DFT-LDA run on α-zirconium diiodide, 2D sheet, 4 ML finished: computed smallest direct gap = 0.312 eV; vs experiment: bulk ZrI2 (α (β-MoTe2 type), P21/m): band gap 0.1 eV (approximate, electrical)
DFT (PBEsol) run on lithium niobate-type zinc metagermanate, Rh on the Ge site, site fraction 1/8 finished: net spin moment of the cell = 1 μB, largest spin moment on one atom = 0.484 μB
r2SCAN+D3(BJ) run on Al1 As2 In5 Sb4 (P1, triclinic), neutral As on the Sb site (site 4 of 4), pure-element reservoirs, 36-atom supercell finished: formation energy = -0.34 eV
r2SCAN meta-GGA run on ordered Zr0.5Ti0.5B2 (P6/mmm, hexagonal), (11-20) facet, 7.7 Å thick film finished: surface energy = 3.77 J/m²
PET-OMat-S (machine-learned potential) run on ordered AgFeRh4Al0.5Ga1.5 (I4/mmm, tetragonal) finished: volume = 14.3 Å³ per atom
DFT (PBEsol) run on IrF3 (R-3c), (10-10) surface, 5.7 Å film finished: surface energy = 1.38 J/m²
DFT (PBEsol) run on YPdAs (Pnma), (100) surface, 3.5 Å film finished: work function = 2.47 eV
r2SCAN+D3(BJ)-ATM run on Au1 O1 Sc1 Se1 (P2_1, monoclinic), neutral Sc vacancy defect (site 2 of 2), pure-element reservoirs, 32-atom supercell (remark: doubtful: it includes the strain energy of another functional's geometry) finished: formation energy = 7.18 eV
PBEsol+D3 run on Cd1 Pb1 S3 Sn1 (P3m1, trigonal), (11-20) facet, 6.0 Å thick film finished: ionization energy = 4.83 eV
HLE17 run on Hf1 O7 Si2 V1 (C2, monoclinic) finished: largest spin moment on one atom = 2.769 μB
HSE06 hybrid DFT run on ordered In0.5Ga0.5BN2 (I-42m, tetragonal), neutral Ga on the In site, supercell of 72 atoms finished: computed widest gap near the Fermi level = 3.439 eV, computed gap between filled and empty levels = 3.439 eV
PBEsol+DMFT run on CuAl2-type iron digermanide finished: largest lasting moment of a d shell in the paramagnet = 0.915 μB, largest instantaneous moment of a d shell = 1.892 μB